* low-density a-InGaZnO4 (ρ = 4.75 g/cm³), Ga atom (bonded to 4 O; 3.30 Å from the defect) at an O vacancy (charge +2; the missing O was bonded to 1 In and 1 Ga; nearest metals In at 2.4 Å, Ga at 2.5 Å, In at 3.0 Å, Ga at 3.3 Å and Zn at 3.3 Å): r²SCAN (remark: such values missed their lab check; a learned potential made the glass; includes a lasting rearrangement of the glass) C_Q (e²qQ/h) of ⁷¹Ga 28.4 MHz, EFG tensor asymmetry 0.71